First-principles data

crystal, symmetry, system, functional, result
Zr2GaN, P63/mmc, -, mBEEF, average DOS within approximately ±0.4 eV of the Fermi level 0.346 states/eV per atom
Ta₂WGe₃Si₃, C2, "neutral antisite Si on the Ge sublattice (SiGe) (14-fold site), 27 atoms per supercell", rev-vdW-DF2, average DOS within approximately ±0.4 eV of the Fermi level 0.294 states/eV per atom
FePd₂SeS, Ima2, -, PBEsol, average DOS within approximately ±0.4 eV of the Fermi level 0.543 states/eV per atom; FePd₂Se₂–FePd₂S₂ mixing energy (Ibam endmembers as reference) 5.562 meV/atom
Ba₂AgAuAs₂, P-6m2, "neutral Ba-site vacancy (VBa), 24 atoms per supercell", PBEsol, average DOS within approximately ±0.4 eV of the Fermi level 0.382 states/eV per atom